First-principles data

strontium scandium niobium oxide Sr$_2$ScNbO$_6$ (P4/mbm) | DFT (LDA) (remark: doubtful: it includes the strain energy of another functional's geometry) | energy relative to the I4/m order 57.61 meV/atom